Simulation summary

When Sn diffusion along the Σ5 (210)[001] symmetric tilt grain boundary in fcc Ir is calculated with RPBE (remark: the same calculation in r2SCAN missed its lab check), the activation energy for migration of the Sn–vacancy pair on Ir sites along [001] is 2.43 eV, the activation energy for migration of the Sn–vacancy pair on Ir sites along [1-20] is 2.69 eV, the migration energy of the Sn interstitial or interstitialcy along [001] is 1.56 eV and the migration energy of the Sn interstitial or interstitialcy along [1-20] is 2.18 eV.